DFT results

With r2SCAN meta-GGA, we obtain for lanthanum borate (LaBO3) in Pnma, #62 a net spin moment of 0.0 μB/atom.
Calculations on RuOs3B4 in P-6m2 with r2SCAN meta-GGA yield a net spin moment of 0.0 μB/atom.
With r2SCAN meta-GGA, we obtain for Mo2MgB2 in P4/mbm, #127 a net spin moment of 0.0 μB/atom.
Calculations on ZrTiSb2 in P21 with r2SCAN meta-GGA yield a net spin moment of 0.0 μB/atom.